Computed values

Crystal & System & Functional & Remark & log k (base 10, k in s⁻¹) for the surface reaction from the adsorbed state at 250 °C \\
\hline
bare amorphous Al2O3 & reaction Ru(EtCp)2 → Ru(EtCp)* + EtCp* (Ru(EtCp)2 = bis(ethylcyclopentadienyl)ruthenium) at a full inhibitor layer of aniline (bound by aniline → C6H6N* + H*; 2.7 per nm²), less one molecule per cell,, 1.11 nm² cell, gas at 10 Pa & transition-state theory on optB88-vdW//r2SCAN+rVV10 & not checked against measurements; an unconfirmed saddle; crowded by its periodic images; one patch of a glass that a learned potential made; with estimated vibrations & -25.0 \\
amorphous HfO2 with 6.7 OH/nm² after Mo(cht)(CO)3 → Mo(cht)(CO)2* + CO & reaction Mo(cht)(CO)2* + H2 → Mo(cht)(CO)(H2)* + CO (with further changes of bonds), 1.19 nm² supercell, gas pressure 10 Pa & transition-state theory on HSE06-D3(BJ)//r2SCAN+rVV10 & not checked against measurements; a higher saddle may lie on the way; a lower path may exist; one patch of a glass that a learned potential made; the precursor's own reaction is doubtful; the reference surface relaxed to a lower form; the surface rearranged as it relaxed; with estimated vibrations & -13.0 \\
amorphous SiO2 surface with an OH density of 4.1 nm⁻² & reaction O-[C3H9Si]* + Si(OH)(OtBu)3 → O-Si(OtBu)3* + [C3H9Si]OH (Si(OH)(OtBu)3 = tris(tert-butoxy)(hydroxy)silane) at a full inhibitor layer of (dimethylamino)trimethylsilane (bound by SiMe3(NMe2) + H* → SiC3H9* + C2H7N; 2.8 per nm²), 1.45 nm² supercell, gas pressure 10 Pa & transition-state theory on HSE06-D3(BJ)//r2SCAN+rVV10 & not checked against measurements; from a constrained structure, not a true saddle; one patch of a glass that a learned potential made; the slab has a lower form; with estimated vibrations & -24.5 \\
clean Cu(111) & reaction Ru(tmm)(CO)3 → Ru(tmm)(CO)2* + CO* (Ru(tmm)(CO)3 = tricarbonyl(trimethylenemethane)ruthenium) at a full inhibitor layer of imidazole (bound by imidazole → C3H3N2* + ½ H2; 6.1 per nm²), less one molecule per cell,, 1.48 nm² supercell, gas pressure 10 Pa & transition-state theory on optB88-vdW//r2SCAN+rVV10 & not checked against measurements; an unconfirmed saddle; with estimated vibrations & -5.3 \\
clean Ru(0001) & reaction CoCp(CO)2 → Co(C5H5)(CO)* + CO* (CoCp(CO)2 = dicarbonyl(cyclopentadienyl)cobalt) at a full inhibitor layer of acetic acid (bound by AcOH → C2H3O2* + ½ H2; 7.6 per nm²), 1.57 nm² supercell, gas pressure 10 Pa & transition-state theory on rev-vdW-DF2//r2SCAN+rVV10 & not checked against measurements; from a constrained structure, not a true saddle; its electronic state is in doubt; the inhibitors move aside, over an unknown barrier; with estimated vibrations & -54.6 \\
wurtzite CoO(0001) with 5.7 bridging OH per nm² (a model of native cobalt oxide) & reaction O-H* + Ru(tmm)(CO)3 → O-Ru(CO)3(tmm·H)* (Ru(tmm)(CO)3 = tricarbonyl(trimethylenemethane)ruthenium) at a full inhibitor layer of aniline (bound by aniline + OH* → C6H6N* + H2O; 3.6 per nm²), 1.40 nm² supercell, gas pressure 10 Pa & transition-state theory on HSE06-D3(BJ)//r2SCAN+rVV10 & not checked against measurements; an upper limit; from a constrained structure, not a true saddle; the true top may be higher; with estimated vibrations & -17.6 \\
clean (100) surface of TiN & reaction [C6H6N]* + Cu(dmap)2 → dmap* + [C6H6N]Cu(dmap) (Cu(dmap)2 = bis(1-dimethylamino-2-propoxo)copper) at a full inhibitor layer of aniline (bound by aniline → C6H6N* + ½ H2; 4.5 per nm²), 1.78 nm² supercell, gas pressure 10 Pa & transition-state theory on rev-vdW-DF2//r2SCAN+rVV10 & not checked against measurements; from a constrained structure, not a true saddle; its electronic state is in doubt; with estimated vibrations & -41.2 \\
clean W(110) & reaction Hf(NMe2)4 → Hf(NMe2)3* + NMe2* (Hf(NMe2)4 = tetrakis(dimethylamido)hafnium) at a full inhibitor layer of pentanenitrile (bound by BuCN → C5H8N* + ½ H2; 2.7 per nm²), 1.48 nm² supercell, gas pressure 10 Pa & transition-state theory on rev-vdW-DF2//r2SCAN+rVV10 & not checked against measurements; with estimated vibrations & -10.2 \\
Si(100)-(2×1) with one Si–NH2 and one Si–H per dimer and all Si–NH2 sites along the same edge of the row & reaction Ru(tmm)(CO)3 → Ru(tmm)(CO)2* + CO (Ru(tmm)(CO)3 = tricarbonyl(trimethylenemethane)ruthenium) at a full inhibitor layer of butanethiol (bound by BuSH + NH2* → C4H9S* + NH3; 3.4 per nm²), less one molecule per cell,, 1.18 nm² supercell, gas pressure 10 Pa & transition-state theory on optB88-vdW//r2SCAN+rVV10 & not checked against measurements; an unconfirmed saddle; with estimated vibrations & -3.3 \\